Task: estimate the DFT-PBEsol result for one adsorbed Ni atom on a (111)-oriented Rh substrate compressed by 1.5% along both in-plane directions (remark: functionals disagree on its spin).
Answer: nearest-neighbour distance to Rh at the preferred adsorption site 2.38 Å, adatom height at the lowest-energy site, relative to the outermost atom of the clean surface 1.84 Å, q_Bader at the most stable adsorption site 0.18 e, abs(μ_spin) on the adatom (Hirshfeld, lowest site) 0.07 μB and ΔE_hcp-fcc 0.026 eV

Q: What does DFT-PBEsol give for a single W adatom on a 1-ML pseudomorphic Rh overlayer on Cu(111) (remark: the added element's arrangement is assumed)?
A: The distance to the closest Rh atom at the transition state for the easiest surface hop is 2.28 Å, the height h at the TS of the most favorable hop, above the top atom of the clean surface is 1.90 Å, the net atomic charge from Bader analysis at the saddle of the easiest hop is 0.76 e and the magnitude of the Hirshfeld atomic spin population N↑ − N↓ of the adatom at the easiest hop's saddle point is 0.00 μB.